Calculated properties

adsorbate-free Mo(110), C atom (in C5O5W; bonded to O and W, and to 3 Mo of the surface; one of 3 alike) of the adsorbed product of the step W(CO)6 → W(CO)5* + CO*, coverage 0.89 per nm² by r2SCAN ΔSCF on r2SCAN+rVV10 geometries (remark: its lab check passed, but had no case like this; the product may have lower forms) → C 1s binding energy (referenced to the Fermi level, calibrated to one measured line) 284.57 eV